First-principles data

formula; symmetry; functional; remark; E_mix (ref. TiVGe and TiZrGe, both P4/nmm) [meV atom⁻¹]
titanium zirconium vanadium germanide (Ti₄Zr₃VGe₄); I4̄2m; PBEsol; doubtful; 27.99